{"formula": "ordered Cs₀.₅Rb₀.₅Cl", "sg": "No. 123", "xc": "GGA-PBEsol", "volume [Å³ per atom]": 31.6}
{"formula": "CoMgGe", "sg": "No. 129", "case": "+0.75% biaxial strain parallel to (001)", "xc": "GGA-PBEsol", "volume [Å³ per atom]": 15.2}
{"formula": "ZrTe2", "sg": "R-3m", "case": "+1% biaxial strain in the (0001) plane", "xc": "HSE06+D3(BJ)", "calculated band gap [eV]": 0.00}
{"formula": "MoWTaAs₃", "sg": "No. 146", "xc": "r²SCAN", "volume [Å³ per atom]": 16.6}
{"formula": "ZnAgIn₂Ba", "sg": "No. 107", "xc": "SevenNet-l3i5 (machine-learned potential)", "bulk modulus [GPa]": 39}
{"formula": "BeMgGe₂P₄", "sg": "No. 82", "xc": "PET-OMAD-S (machine-learned potential)", "remark": "without LO-TO splitting", "top optical phonon [cm⁻¹]": 538}
{"formula": "NbCu₃Se₃Te", "sg": "No. 160", "xc": "r²SCAN", "lowest optical phonon at the zone centre (negative if imaginary) [cm⁻¹]": 72.49, "mean lattice thermal conductivity at 300 K [W/(m K)]": 4.745, "lattice thermal conductivity across the c axis at 300 K [W/(m K)]": 4.610, "lattice thermal conductivity along the c axis at 300 K [W/(m K)]": 5.014, "mean lattice thermal conductivity at 300 K with a single isotope of each element [W/(m K)]": 4.822}
{"formula": "InAgTe₂", "sg": "No. 121", "xc": "WC", "calculated smallest direct gap [eV]": 1.011, "experimental value": "InAgTe2 (I-42d): smallest direct gap = 1.12 eV (300 K, absorption)"}